DFT results

* amorphous In-Ga oxide (In:Ga = 3:1), O atom (bonded to 2 In and 1 Ga; 2.82 Å from the defect) at an O vacancy (charge +2; the missing O was bonded to 3 In; nearest metals In at 2.2 Å, In at 2.3 Å, In at 2.4 Å, Ga at 3.6 Å and Ga at 3.8 Å): r²SCAN (remark: such values missed their lab check; a learned potential made the glass; includes a lasting rearrangement of the glass) quadrupole coupling C_Q of ¹⁷O 6.39 MHz, field-gradient asymmetry η 0.31
* InGaZnO4 with an amorphous structure, O atom (bonded to 3 In and 1 Ga; 2.71 Å from the defect) at an O vacancy with one H 3.5 Å away (charge -1; as H on metal; the missing O was bonded to 3 In and 1 Ga; the metals nearest to the vacant site are In at 1.6 Å, In at 1.8 Å, In at 2.2 Å, Zn at 3.5 Å and Ga at 3.6 Å): LAK on r²SCAN geometries (remark: such values missed their lab check; a learned potential made the glass; metals trap two of the electrons, and in HSE06 such forms are almost never as stable as charge +1) quadrupole coupling C_Q of ¹⁷O 4.67 MHz
* amorphous indium-gallium oxide (2:1 In:Ga), O atom (bonded to 4 In; 3.74 Å from the defect) at interstitial H (charge +1; as a hydroxyl; nearest metals Ga at 2.4 Å, Ga at 2.4 Å, Ga at 2.4 Å, In at 2.8 Å and In at 2.9 Å): r²SCAN (remark: such values missed their lab check; a learned potential made the glass) quadrupole coupling C_Q of ¹⁷O -1.64 MHz, field-gradient asymmetry η 0.45
* amorphous In-Ga-Zn-O (In:Ga:Zn = 1:1:4), O atom (bonded to 4 Zn at 1.95 to 2.05 Å), quenched, defect-free, sample ID 6: r²SCAN (remark: such values missed their lab check; a learned potential made the glass) quadrupole coupling C_Q of ¹⁷O 2.22 MHz, field-gradient asymmetry η 0.81